Computed values

Formula & Space group & Case & Method & Result & experimental value \\
\hline
Cd2ZnCl6 & - & sheet, +3.6% biaxial strain in its plane & WC & minimum optical phonon frequency ω_min at the Γ point (imaginary modes negative) 46.47 cm⁻¹ & - \\
WSSe & - & sheet, +2% in-plane biaxial strain & Stillinger-Weber (force field) & minimum optical phonon frequency ω_min at the Γ point (imaginary modes negative) 200.8 cm⁻¹ & - \\
ordered Mg0.5Zn0.5O & R-3m & - & DFT-LDA & minimum optical phonon frequency ω_min at the Γ point (imaginary modes negative) 173.0 cm⁻¹; mean clamped-ion dielectric constant 3.916; isotropically averaged refractive index n(λ → ∞) 1.979; double refraction (n_e − n_o) -0.019 & - \\
tetragonal perovskite NbKO3 & - & +2.4% [100] uniaxial strain & DFT (PBEsol) & minimum optical phonon frequency ω_min at the Γ point (imaginary modes negative) -258.4 cm⁻¹; mean clamped-ion dielectric constant 5.979; isotropically averaged refractive index n(λ → ∞) 2.445 & unstrained NbKO3 (Amm2): electronic permittivity = 4.69, refractive index = 2.3 \\